r2SCAN on HSE06 geometries predicts that Sc on Si's site in alpha-quartz SiO2 (P3221) (charge +1, spin 1, about C1 symmetry, nucleus: Si with 4 O at 1.59 to 1.67 Å, 3.96 Å from the atom with the most spin) (remark: a lower, rearranged state exists; the isotropic part lacks core polarization) has an isotropic ²⁹Si hyperfine parameter A_iso of 17.6 MHz and a ²⁹Si anisotropic hyperfine parameter b (with A∥ = a + 2b) of -0.49 MHz.